Simulation summary

amorphous InGaZnO₄ after 0.9 per nm² O-to-2 F replacements on the bare surface, recoil ejection of GaF from the surface, kick along the outward normal to the group GaF as a whole with ligands that it shared with its neighbours, which has 3 Ga-O, 1 Ga-F and 1 F-In bonds to the surface and whose Ga lies 1.48 Å below the highest atom, 1.16 nm² cell at 0 K, one trajectory after a recoil of 17.18 eV, the departing fragment being the kicked atoms with any ligands that hung on them, less any that have broken away by r2SCAN molecular dynamics (remark: a learned potential made the glass) => vertical rise of the escaping fragment at 8.75 fs 0.53 angstrom, vertical rise of the escaping fragment at 18.06 fs 1.05 angstrom, vertical rise of the escaping fragment at 27.95 fs 1.56 angstrom, vertical rise of the escaping fragment at 39.19 fs 2.08 angstrom, vertical rise of the escaping fragment at 51 fs 2.55 angstrom, vertical rise of the escaping fragment at 65.31 fs 3.02 angstrom
initially bare TiN(100), with N replaced by 3 Cl at 1.4 per nm², recoil ejection of TiCl from the surface, kick along the outward normal to the group TiCl as a whole with ligands that it shared with its neighbours, which has 4 Ti-N and 3 Cl-Ti bonds to the surface and whose Ti lies 2.53 Å below the highest atom, 0.71 nm² cell at 0 K, one trajectory after a recoil of 9.946 eV, the departing fragment being the kicked atoms with any ligands that hung on them, less any that have broken away by r2SCAN molecular dynamics => vertical rise of the escaping fragment at 100.04 fs 3.52 angstrom, vertical rise of the escaping fragment at 118.9 fs 4.04 angstrom, vertical rise of the escaping fragment at 135.15 fs 4.50 angstrom, vertical rise of the escaping fragment at 154.79 fs 5.01 angstrom, vertical rise of the escaping fragment at 180.05 fs 5.50 angstrom